First-principles data

crystal	symmetry	case	theory	remark	result
LuMoN₃	Cmcm	-	GGA-PBEsol	-	volume 12.7 Å³/atom
ordered Mg₀.₅Hg₀.₂₅Zn₀.₂₅Te₀.₂₅S₀.₇₅	Cm	-	PBEsol+U	-	volume 24.3 Å³/atom
RbMg4SbBi2	P4/mmm	-	r2SCAN meta-GGA	-	lowest zone-center optical phonon frequency (negative if imaginary) 43.67 1/cm
V₃S₂	I4/mmm	-	r2SCAN+D3(BJ)-ATM	-	volume 14.5 Å³/atom
Mg₄Au₄GaSn₃	P4̄3m	-	r2SCAN meta-GGA	-	D(E) averaged from about 0.4 eV below to about 0.4 eV above EF 0.326 states/eV per atom
TaCu2Al	P4/mmm	-	DFT-LDA	-	E_form -0.04 eV/atom
NaIrF₆	R3̄	-	GGA-PBEsol	doubtful: it relaxed to a cell whose proportions differ from the given one's by over 8%; without LO-TO splitting	highest Γ-point phonon frequency 659 1/cm
ordered Mg₀.₇₅Cd₀.₂₅ZnZr	I4mm	-	AM05	doubtful: it includes the strain energy of another functional's geometry	mixing enthalpy with respect to P4/nmm MgZrZn and P4/nmm CdZrZn -16.08 meV/atom
Pt₂AgAu	P2/m	(001) plane strained biaxially by +2%, remaining dimensions unchanged	r2SCAN meta-GGA	-	D(E) averaged from about 0.2 eV below to about 0.2 eV above EF 0.486 states/eV per atom; average Fermi velocity 6.303 10⁵ m/s; strain-induced change in total energy 17.53 meV/atom; mean in-plane normal stress in the tension-positive convention 8.053 GPa
V2Ni5Pd	I4/mmm	-	r2SCAN meta-GGA	-	net magnetization 0.28 μB/atom
AlRuGa	Cmcm	-	HSE06 hybrid DFT	doubtful	theoretical direct band gap 0.789 eV
AlB₂N₃	Imm2	10 GPa	GGA-PBEsol	-	volume 7.0 Å³/atom
MgScPdSn	F4̄3m	-	r2SCAN+rVV10	-	volume 19.2 Å³/atom
MgSn₂WO₆	R3	-	PET-OMat-S (machine-learned potential)	doubtful	volume 13.6 Å³/atom
Na2HgSiS2Se2	Fmm2	-	HSE06 hybrid DFT	-	theoretical direct band gap 2.189 eV
ScInN2	Pmn21	-	r2SCAN meta-GGA	-	volume 15.0 Å³/atom
RbTlO	R3m	-	r2SCAN meta-GGA	-	volume 24.3 Å³/atom
MnCo₂Sn₃	Cmmm	-	PET-OMat-S (machine-learned potential)	without LO-TO splitting	highest Γ-point phonon frequency 250 1/cm
NbAs₂	C2/m	(100) plane strained biaxially by +3%, remaining dimensions unchanged	N12	-	strain-induced change in total energy 28.22 meV/atom; mean in-plane normal stress in the tension-positive convention 8.607 GPa
Na2LiRhH6	P-3m1	+0.8% biaxial strain in the (0001) plane	RS-DDH	-	theoretical band gap Eg 5.43 eV
CsTlSe	C2/m	-	rMS-RPBEl	-	me* 0.70 m₀
ZrOsSi	P6̄2m	-	HSE06 hybrid DFT	-	D(E) averaged from about 0.2 eV below to about 0.2 eV above EF 0.384 states/eV per atom
NbMo₂Se₂Te₄	P3m1	-	rVV10	without LO-TO splitting	highest Γ-point phonon frequency 271 1/cm
ZnPt₂In	Pmm2	(010) plane strained biaxially by +1%, remaining dimensions unchanged	GGA-PBEsol	without LO-TO splitting	highest Γ-point phonon frequency 189 1/cm